{"formula": "Pt2IBr3", "sg": "P1", "case": "-2% biaxial strain in the (001) plane", "xc": "DD-RSH-CAM", "calculated energy band gap [eV]": 2.87}